Simulation summary

Compound  System  Functional  Remark  Bond length Br-H [Å]  Bond length Br-Ga (to the surface) [Å]  Height above the adsorbate-free surface's top heavy atom [Å]
pristine GaN(101̄0)  Br atom (bonded to H, and to Ga of the surface) of intact adsorbed HBr, coverage 1.01 per nm²  r2SCAN+rVV10  at best metastable, as a reacted form is lower  1.44  2.71  2.2